r2SCAN molecular dynamics run on HfO2 (hafnium oxide), primary knock-on oxygen atom, monoclinic baddeleyite structure, axes a < b < c, β = 99°, bonded to 3 Hf, 192-atom cell at 0 K, kicked along [0.79 -1 0.68], 33° from pointing at a bonded neighbour, on a line that passes 1.0 Å from the O atom 2.6 Å ahead, one trajectory after a recoil of 29.7 eV finished: PKA displacement magnitude Δr(t = 2.97 fs) = 0.55 Å, PKA displacement magnitude Δr(t = 4.18 fs) = 0.76 Å, PKA displacement magnitude Δr(t = 5.44 fs) = 0.94 Å, PKA displacement magnitude Δr(t = 8.34 fs) = 1.28 Å, PKA displacement magnitude Δr(t = 12.16 fs) = 1.70 Å, PKA displacement magnitude Δr(t = 18.36 fs) = 2.39 Å
scalar-relativistic CCSD(T) run on an isolated pair of neutral Se and Kr atoms, lowest electronic state found, head-on collision, by centre-of-mass energy (remark: not checked against measurements) finished: distance of closest approach r0 at E = 1000 eV = 0.616 Å
DFT-HSE06 run on α-quartz silica, B interstitial, most stable geometry for each charge state (remark: a doubtful state; energies and stresses disagree on it; not checked against measurements) finished: charge-state +3 relaxation volume, Fermi level pinned to the valence band edge = -12.3 Å³, relaxation volume ΔV_rel of the +3 charge state, Fermi energy at the conduction band edge = 38.2 Å³
ωB97M-V without VV10//ωB97X-D3(BJ) run on gaseous ZrFCl, name: chlorofluorozirconium finished: dipole moment μ = 2.14 D
PBEsol ΔSCF on r2SCAN+rVV10 geometries run on Ru(0001), with a quarter layer of O in hcp hollows (2×2), Mo atom (bonded to 2 O and 2 Cl, and to O of the surface) of intact adsorbed MoO2Cl2, coverage 0.99 per nm² (remark: its lab check passed, but had no case like this; its calibration, in a metal, may not carry over; at best metastable, as a reacted form is lower; about the mean of a spin-split line; less sure for a transition metal in a compound) finished: binding energy of the Mo 3d5/2 photoemission line (zero at the Fermi level, calibrated using one measured line) = 229.30 eV
transition-state theory with Eckart tunneling on PW6B95-D3(BJ)//ωB97X-D3(BJ) run on the gas-phase protolysis TaI5 + CH3OH → Ta(CH3O)I4 + HI (remark: the same calculation in ωB97M-V missed its lab check on rates) finished: log10(k∞/cm³ molecule⁻¹ s⁻¹) at 100 °C = -14.3, log10(k∞/cm³ molecule⁻¹ s⁻¹) at 200 °C = -14.2, log10(k∞/cm³ molecule⁻¹ s⁻¹) at 300 °C = -14.2, log10(k∞/cm³ molecule⁻¹ s⁻¹) at 400 °C = -14.1
r2SCAN+rVV10 run on HNEtMe adsorbed on hydroxylated α-Al2O3(0001), with 15.3 bridging OH per nm², undissociated, 0.73 molecules/nm² finished: adsorbate net charge from Bader analysis = 0.02 e, change in vacuum level on adsorption = -0.05 eV
LAK on r2SCAN geometries run on amorphous InGaZnO4, O atom (bonded to 1 In, 1 Ga and 1 Zn; 2.65 Å from the defect) at an O vacancy holding two H (charge 0; as two H on metals; the missing O was bonded to 2 Ga and 1 Zn; nearest metals Ga at 1.9 Å, Zn at 2.1 Å, Ga at 2.5 Å, Ga at 3.1 Å and Zn at 3.4 Å) (remark: such values missed their lab check; a learned potential made the glass) finished: C_Q (e²qQ/h) of ¹⁷O = 4.50 MHz
DFT-r2SCAN run on interstitial O in amorphous In-Ga oxide (In:Ga = 2:1), at a site where it rests at charge 0 as a peroxide ion, with O bonded to Ga at 1.88 Å, In at 2.39 Å, and O bonded to Ga at 1.90 Å, In at 2.23 Å (remark: a learned potential made the glass; not checked against measurements, and a related check on crystals missed; a single hole may be bound too weakly; one site in one model; a lower form of another sort isn't counted) finished: (0/-1) level's depth below the conduction band minimum = 0.22 eV, (-1/-2) level's depth below the conduction band minimum = 1.00 eV, (0/-1) level relative to the valence band maximum = 0.86 eV, (-1/-2) level relative to the valence band maximum = 0.08 eV
B2GP-PLYP-D3(BJ)//ωB97X-D3(BJ) run on the gas-phase dissociative ionization e⁻ + GeCl4(NH3) → GeCl4 + NH3⁺ + 2 e⁻ (remark: not checked against measurements) finished: thermochemical threshold at 0 K = 10.18 eV
DD-PBE0 on HSE06 geometries run on β-silicon nitride, Mn substituting for Si, charge 0, spin 3/2, about Cs symmetry, nucleus: Si with 4 N at 1.73 to 1.75 Å, 3.1 Å from the atom with the most spin, mean of 2 alike finished: site spin magnetisation (Voronoi-cell integration) = 0.008 electrons
r2SCAN+rVV10//rev-vdW-DF2 run on reaction 1/2 [RhCl(PF3)2]2(g) + 1/2 Zn(C2H5)2(g) → Rh(s) + 1/2 ZnCl2(g) + 2 PF3(g) + 1/2 C2H4(g) + 1/2 C2H6(g) (remark: this method missed its lab check, putting depositions too far uphill) finished: ZPE-uncorrected reaction energy (electronic energies only) = 0.86 eV, Gibbs free energy change at 200 °C for gaseous reactants and products each at 1 bar = -1.11 eV, Gibbs free energy change at 300 °C for gaseous reactants and products each at 1 bar = -1.49 eV, Gibbs free energy change at 400 °C for gaseous reactants and products each at 1 bar = -1.85 eV
PBEsol + Boltzmann transport with a constant mean free path run on YCu2Ge2 (I4/mmm, #139), cell and coordinates from the r²SCAN meta-GGA (remark: the same calculation in r2SCAN missed its lab check) finished: ordinary low-field Hall coefficient RH for B ∥ a at 295 K (negative for electrons) = 4.14 ×10⁻¹⁰ m³/C, initial slope dρ_H/dB of the ordinary Hall resistivity at 295 K for B ∥ c (negative if electron-like) = 2.00 ×10⁻¹⁰ m³/C, direction-averaged ordinary low-field Hall coefficient RH at 295 K (negative for electrons) = 3.43 ×10⁻¹⁰ m³/C
DFT-r2SCAN run on 4H-SiC (P63mc), interstitial Si, 4H polytype, charge +4 (remark: such values missed their lab check; the frozen core may make Si's shifts 10 to 20% too large) finished: Si 2p binding energy shift relative to defect-free bulk in the initial-state approximation (single atom 0.0 Å from the defect centre) = 3.66 eV, initial-state Si 2p core-level shift (CLS) in binding energy vs. pristine bulk, mean over 6 atoms 2.4 Å from the defect centre = 2.37 eV
transition-state theory on optB88-vdW//r2SCAN+rVV10 (no better than guessing on published processes) run on amorphous MoO3 with 4.1 OH per nm² (a model of molybdenum's native oxide) versus amorphous SiO2 with 4.1 OH per nm², initial uptake of (cyclopentadienyl)trimethoxohafnium with no inhibitor, precursor at 10 Pa (remark: r2SCAN+rVV10 missed its lab check on sticking probabilities; first steps on ideal surfaces, not a film's selectivity; one patch of a glass that a learned potential made; the slab has a lower form; this approach missed its lab check on selectivity; uptake on oxidised Mo is rough) finished: log₁₀(r(oxidised Mo)/r(SiO2)), T = 150 °C = 0.0, log₁₀(r(oxidised Mo)/r(SiO2)), T = 250 °C = 0.0, log₁₀(r(oxidised Mo)/r(SiO2)), T = 350 °C = 0.0
B3LYP-D4/C-PCM with 12 explicit outer waters run on aqueous [MoO3(C2H3O2)(OH)]²⁻, trigonal bipyramidal, singlet, ligand bound by 1 carboxyl O; ligand, in any protonation state: acetate (remark: a species often fell apart among outer waters) finished: avg. d(Mo–O_carboxyl) = 2.683 Å, average Mo–O(oxo) bond length = 1.744 Å, average molybdenum–hydroxide bond distance = 1.916 Å, total number of HBs donated to the outer solvating waters = 0.00, number of HOH···solute hydrogen bonds from the outer waters = 9
DFT-r2SCAN run on PdSi (palladium monosilicide) (Pnma, #62), Pd_Si-V_Si pair (remark: not checked against measurements) finished: binding energy for Si vacancy and Pd on Si's site (positive = bound) = -0.17 eV
LAK on r2SCAN geometries run on Si-doped InGaZnO4 (R3m, 11.1% of Ga sites substituted, 1.4×10²¹ cm⁻³), crystal with separate Ga and Zn layers, neutral dopants in a periodic supercell, undoped r2SCAN lattice parameters, without SOC (remark: not checked against measurements) finished: ΔE_VBM (doped minus undoped, host cores aligned) = -0.073 eV, VBM spectral weight = 97 %, Si-projected weight of the valence-band edge = 0.1 %, CBM shift upon doping, with host-core alignment = -0.058 eV, band-unfolding weight of the CBM state = 99 %, Si contribution to the conduction band minimum = 1.3 %
scalar-relativistic ωB97M-V run on isolated Cl⁰–Cl⁰ atom pair, lowest potential curve found, separated-atom asymptote set to zero (remark: not checked against measurements) finished: E_int at R = 1.6 Å = 0.515 eV, E_int at R = 1.8 Å = -2.094 eV, E_int at R = 2 Å = -2.612 eV
ωB97M-V/SMD//B3LYP-D4 run on the aqueous cleavage of the Si-Si bond of Si(SiH3)2(OH)-SiH3 (a cluster model of silicon) by H3PO4, 3 further explicit waters, etchant at 1 mol/L, direct path with no adduct (remark: this method missed its lab check) finished: G(reactant complex) − G(separated reactants) at 25 °C = 22.0 kJ mol⁻¹, Gibbs energy of the transition state relative to the separated reactants (Si-O forms, Si-Si breaks and H transfer, 25 °C) = 121.2 kJ/mol, Gibbs energy ΔG of the post-reactive complex relative to the reactants at infinite separation (25 °C) = -75.7 kJ mol⁻¹
DFT-r2SCAN run on Ta (tantalum) (Im-3m, #229), (110) biaxial tension, equal in-plane strains, zero out-of-plane normal stress (remark: past the first instability in r2SCAN) finished: energy relative to the unstrained crystal at 8% in-plane biaxial strain = 135.9 meV atom⁻¹, energy relative to the unstrained crystal at 10% in-plane biaxial strain = 198.1 meV atom⁻¹, energy relative to the unstrained crystal at 12% in-plane biaxial strain = 266.0 meV atom⁻¹, energy relative to the unstrained crystal at 14% in-plane biaxial strain = 334.3 meV atom⁻¹
DFT-PBEsol run on planar-constrained hexagonal h-AlN with 12.5% of the cations replaced by Mg and 12.5% by Hf, fully relaxed, single Al36Mg6Hf6N48 SQS (remark: not checked against measurements) finished: E − Ewz = 81.0 meV per formula unit
DFT-HSE06 run on chlorine interstitial (Cl_i) in amorphous In-Ga oxide with In:Ga = 1:2, site where the -1 charge state is a chloride anion, Cl coordinated to one Ga at 2.38 Å and two In at 2.55 and 2.75 Å, EF at the conduction band edge, with respect to 1/2 Cl2 (remark: a learned potential made the glass; not checked against measurements; one site in one model; includes a lasting rearrangement of the glass) finished: formation energy of the defect in the -1 charge state = -0.52 eV
transition-state theory on PBE0-D3(BJ) run on the gas-phase reaction SiH2(NEt2)2 + NH3 → SiH(NH2)(NEt2)2 + H2 (remark: not checked against measurements; the barrier from the reactants' complex may be much higher) finished: decadic logarithm of the rate per molecule (s⁻¹) at T = 200 °C with 100 Pa of the co-reactant = -12.9, decadic logarithm of the rate per molecule (s⁻¹) at T = 300 °C with 100 Pa of the co-reactant = -10.4, decadic logarithm of the rate per molecule (s⁻¹) at T = 400 °C with 100 Pa of the co-reactant = -8.6
DFT-r2SCAN run on fcc-Cu0.75Pd0.25 random alloy finished: average net Bader charge of Pd = -0.30 e, average net Bader charge of Cu = 0.10 e
r2SCAN+rVV10 run on bare C54-phase TiSi2(001), reaction Ru(chd)(CO)3 → Ru(chd)(CO)2* + CO* (with further changes of bonds; Ru(chd)(CO)3 = tricarbonyl(1,3-cyclohexadiene)ruthenium), A = 1.57 nm² per cell (remark: other bonds change too; the slab has a lower form) finished: dTS(Ru–C) of the bond cleaved in the reaction = 2.83 Å, minimum possible magnitude of the transition state's imaginary frequency = 156 cm-1, ZPE(TS) − ZPE(separated reactants) = -0.05 eV
DFT-r2SCAN run on amorphous In-Ga-Zn oxide (In:Ga:Zn = 2:1:1), O atom (bonded to 2 Ga and 2 Zn; 3.26 Å from the defect) at interstitial H (charge -1; as a hydroxyl; nearest metals Zn at 2.4 Å, Zn at 2.5 Å, In at 2.6 Å, In at 2.8 Å and In at 3.0 Å) (remark: such values missed their lab check; a learned potential made the glass; metals trap two of the electrons, and in HSE06 such forms are almost never as stable as charge +1) finished: C_Q (e²qQ/h) of ¹⁷O = 1.99 MHz, electric field gradient asymmetry parameter = 0.61
r2SCAN with semicore states run on amorphous InGaZnO_x (In/Ga/Zn molar ratio 4/2/3), O atom (bonded to 2 In, 1 Ga and 1 Zn at 1.93 to 2.18 Å), undefected host, quenched structure no. 6 (remark: such values missed their lab check; a learned potential made the glass) finished: C_Q (e²qQ/h) of ¹⁷O = 3.32 MHz
DFT-r2SCAN run on amorphous InGaZnO_x (In/Ga/Zn molar ratio 10/1/1), In atom (bonded to 6 O; 3.34 Å from the defect) at an O vacancy holding one H (charge -1; as H on metal; the missing O was bonded to 3 In; nearest metals In at 2.1 Å, In at 2.2 Å, In at 2.3 Å, In at 2.6 Å and In at 3.6 Å) (remark: such values missed their lab check, which had only other elements; a learned potential made the glass; it may ionize in a larger cell; metals trap two of the electrons, and in HSE06 such forms are almost never as stable as charge +1; the sign means little, as η is near 1) finished: QCC C_Q for In-115 = 122 MHz, electric field gradient asymmetry parameter = 0.99
r2SCAN ΔSCF on r2SCAN+rVV10 geometries run on clean Mo(110), C atom (bonded to H, 2 C and Hf; one of 10 alike) of intact adsorbed HfCp2Cl2, coverage 0.89 × 10¹⁴ cm⁻² (remark: its lab check passed, but had no case like this; at best metastable, as a reacted form is lower; a charge-transfer final state, so the main line may lie higher) finished: binding energy of the C 1s photoemission line (zero at the Fermi level, calibrated using one measured line) = 285.16 eV
DFT-r2SCAN run on layered hexagonal AlN doped with 2.08 cat% B, held flat, fully relaxed, single Al47BN48 SQS (remark: not checked against measurements) finished: E − Ewz = 246.2 meV per formula unit
r2SCAN on rescaled PBEsol geometries run on Co (cobalt) (P63/mmc, #194), decohesion at a (0001) layer of palladium atoms substituting for cobalt, 4.78 Pd atoms/nm² (1 per 4 primitive surface cells), charge-neutral supercell, cleaved between atomic layers 1.98 Å apart (remark: not checked against measurements) finished: relaxed work of separation W_sep (both surfaces combined) = 3.90 J/m^2